Simulation summary

| Compound | Space group | Case | experimental value | Method | Remark | Result |
|---|---|---|---|---|---|---|
| As1 Ba1 Ca1 F1 | - | (101)-cut slab, roughly 8 angstroms thick, using the ordered phase's crystallographic axes | - | r²SCAN | - | EA 1.76 eV |
| SrPtZn | P63/mmc | - | - | PBEsol | - | ΔH_f -0.64 eV/atom |
| ordered Ga0.2Al0.8N (001) | No. 71 | 21.7 Å thick film | - | HSE06 | - | E_surf 3.44 J/m2 |
| Ca1 Pb1 (101) | No. 123 | 11.2 Å thick film | - | r²SCAN+rVV10 | - | WF 3.49 eV |
| Al1 Ir1 Ni1 Zr1 | No. 216 | thallium on the aluminum site, 1 out of 8 | - | rMS-RPBEl | doubtful: it includes the strain energy of another functional's geometry | energy of substitution 2.05 eV |
| L10 AuCu (101) | No. 123 | 11.1 Å thick film | - | r²SCAN | - | E_surf 1.13 J/m2 |
| C1 Ge3 Te4 Y8 | No. 166 | - | - | r²SCAN | - | unit-cell edge length a 8.316 Å; cell length c 21.21 Å |
| In1 P1 (001) | No. 136 | 18.7 Å thick film | In1 P1 (F-43m): surface energy 0.86 J/m² (single crystal, (110) face, indentation bend fracture) | Vashishta (force field) | - | E_surf 0.54 J/m2 |
| Zr5Si3N | P-31m | neutral N vacancy, 54-atom cell, from the pure elements | - | PBEsol | - | formation energy 3.28 eV |
| F6 Hf1 Mn1 | No. 225 | neutral manganese on the hafnium site, 32 atoms per supercell | - | HSE06 | - | theoretical electronic gap between occupied and empty levels 1.962 eV; net spin magnetic moment per cell 23 μ_B; max. atomic spin moment m_s 4.479 μ_B |
| NaHS | R3m | Sb substituting for S, 1 in 12 | - | r²SCANh | - | theoretical widest band gap in the vicinity of the Fermi level 2.571 eV; theoretical electronic gap between occupied and empty levels 0.000 eV; net spin magnetic moment per cell 1 μ_B; max. atomic spin moment m_s 0.535 μ_B |
| Al1 Cu2 | - | (001)-cut slab, around 11 angstroms thick, outermost aluminum swapped out for indium | - | PBEsol | - | mean nearest-neighbor separation 2.549 Å; thickness d from the bottommost to the topmost atom 10.06 Å; distance from a substituted site to the nearest host atom in the film 2.626 Å |
| Ge2Si3C5 | Imm2 | - | - | rVV10 | - | mean atomic volume 12.7 Å3/atom |
| As1 Ca2 P1 Sn2 | - | (110)-cut slab, around 12 angstroms thick, outermost calcium swapped out for yttrium | - | PBEsol | doubtful | density of states within about 0.2 eV of the Fermi energy 0.231 states/eV per atom |
| TiNbO4 | I41md | (110) surface, 7.1 Å film | - | HSE06 | - | theoretical bandgap energy 0.00 eV |
| Ca1 Ni1 Si2 (11-20) | No. 194 | 9.6 Å thick film | - | HISS | - | theoretical bandgap energy 0.00 eV |
| alpha-cristobalite GeO2 | P41212 | (101) surface, 4.1 Å film | - | PBEsol | - | EA 4.79 eV |
| Ag1 Pt2 Ru3 (010) | No. 8 | 5.4 Å thick film | - | r²SCAN | - | E_surf 2.19 J/m2 |
| L12 TiAl3 | - | - | - | MGGAC | - | density of states within about 0.4 eV of the Fermi energy 0.496 states/eV per atom |
| UWC2 | Pnma | (100) surface, 11.2 Å film | - | PBEsol+SOC | doubtful: it includes the strain energy of another functional's geometry | E_surf 3.74 J/m2 |
| ordered Ge0.5Si0.5O2 | No. 14 | neutral germanium monovacancy, 36 atoms per supercell | - | r²SCAN | - | mean outward relaxation of the nearest neighbours around the defect 0.086 Å; maximum host-atom displacement 0.240 Å |
| Ba4 Ca2 Sr3 (110) | No. 12 | 12.5 Å thick film | - | vdW-DF3-opt2 | - | theoretical bandgap energy 0.00 eV |
| KNaRu2O6 | C2/c | - | - | HSE06 | not the ground state; doubtful | average electron effective mass 3.99 mₑ |
| ordered CdSe0.5Te0.5 | No. 122 | - | - | Stillinger-Weber (force field) | - | Hill-averaged shear modulus G_H 24.59 GPa; Young's modulus E in the Hill approximation 62.94 GPa; single-crystal elastic constant C11 74.00 GPa; single-crystal elastic constant C12 34.73 GPa; single-crystal elastic constant C13 34.40 GPa; single-crystal elastic constant C33 73.01 GPa |
| Mn1 Mo2 V6 (010) | No. 12 | 4.3 Å thick film | - | r²SCAN+rVV10 | - | density of states within about 0.2 eV of the Fermi energy 1.504 states/eV per atom |
| Ag1 Cu3 S8 Si2 Zn2 | No. 1 | - | - | r²SCAN | - | hole conductivity effective mass (directional harmonic mean) 0.828 mₑ; mixing energy relative to Cu2ZnSiS4 and Ag2ZnSiS4 in the Pmn21 structure 9.813 meV per atom |
| Ba2 Mg4 Sb1 Sn3 | No. 115 | neutral antimony on the magnesium site (site 1 of 3), 40-atom simulation cell, with respect to the elemental phases | - | r²SCAN+SOC | doubtful: it includes the strain energy of another functional's geometry | formation energy 1.13 eV |
| Al2 Mg1 Se4 | No. 111 | neutral magnesium monovacancy, 28-atom simulation cell, with respect to the elemental phases | - | PBEsol | - | formation energy 3.68 eV |
| N3 Ta1 Zn2 | No. 12 | - | - | PBEsol | - | volumetric mass density 9.487 g/cm3; mean nearest-neighbor separation 2.117 Å; unit-cell edge length a 5.379 Å; unit cell dimension b 9.248 Å; cell length c 5.318 Å; angle between the a and c axes of the conventional cell 110.6 deg |
| Bi1 Cu3 Sn2 | No. 194 | indium on the tin site, 1 out of 12 | - | HSE06 | - | density of states within about 0.4 eV of the Fermi energy 0.335 states/eV per atom |
| Ba1 In8 Mg4 | No. 12 | neutral magnesium monovacancy, 26-atom simulation cell, with respect to the elemental phases | - | MS1 | doubtful: it includes the strain energy of another functional's geometry | formation energy 0.61 eV |
| Mo1 S1 Te1 | No. 62 | - | - | HSE06+D3(BJ) | - | theoretical widest band gap in the vicinity of the Fermi level 1.075 eV; theoretical electronic gap between occupied and empty levels 1.075 eV |